Formula & Case & Functional & Remark & C_Q(¹¹⁵In) [MHz] \\
\hline
a-InGaZnO4 at a low density of 5.24 g/cm³ & In atom (bonded to 5 O; 3.23 Å from the defect) at an O vacancy (charge +2; the missing O was bonded to 1 In, 1 Ga and 1 Zn; nearest metals Ga at 2.1 Å, In at 2.4 Å, Zn at 2.4 Å, Zn at 2.8 Å and In at 3.2 Å) & LAK on r²SCAN geometries & such values missed their lab check, which had only other elements; a learned potential made the glass & -197 \\